[B3LYP-D4/C-PCM with no outer waters] aqueous [Ru(C6H15NO3)(H2O)3]³⁺, octahedral, doublet, ligand bound by 2 alcohol OH and 1 amine N, protonated at alcohol O and coordinated alcohol O ×2; ligand, in any protonation state: triethanolamine: O-H bond distance (most positive H) = 0.975 angstrom, zero-point vibrational energy (ZPVE) = 804.8 kJ/mol, coordination number of ruthenium = 6
[B3LYP-D4/C-PCM with no outer waters] [P(OH)4]+ in aqueous media, singlet, tetrahedral structure: O-H bond distance (most positive H) = 0.978 angstrom, zero-point vibrational energy (ZPVE) = 154.0 kJ/mol, harmonic symmetric stretching wavenumber ν_s(P–ligand) = 869 cm-1, coordination number of phosphorus = 4